Computed values

Compound	Symmetry	System	Functional	Result
BAl3P2As2	Pmm2	-	PET-OMat-S (machine-learned potential)	frequency of the lowest Γ-point optical mode (negative values denote imaginary frequencies) 76.33 1/cm; direction-averaged lattice contribution to the thermal conductivity at 300 K 26.00 W m-1 K-1; isotopically pure lattice thermal conductivity κ_pure at 300 K, averaged over x, y and z 26.09 W m-1 K-1
RuNiMgGa	F-43m	-	rVV10	frequency of the lowest Γ-point optical mode (negative values denote imaginary frequencies) 177.1 1/cm
LiIrSe2	R-3m	in the unit cell of LiIrS2	PBEsol	frequency of the lowest Γ-point optical mode (negative values denote imaginary frequencies) 170.5 1/cm
CaS2O6	R3	-	SCAN+rVV10	heat of formation -1.98 eV per atom
CuSc2O	R3m	-	PBEsol	frequency of the lowest Γ-point optical mode (negative values denote imaginary frequencies) 138.5 1/cm
BeCdSe2	Cm	biaxially strained by -2.25% in the (010) plane, cell otherwise fixed	PET-OMat-S (machine-learned potential)	E_strained − E_unstrained 10.57 meV per atom; ⟨σ∥⟩ (tension positive) -3.457 GPa
ZnRuGa	Pmmm	in the unit cell of MgRuGa	HSE06	calculated band-gap energy 0.00 eV
YScSe2	R-3m	-	PBEsol	Debye temperature derived from elastic moduli 313.6 K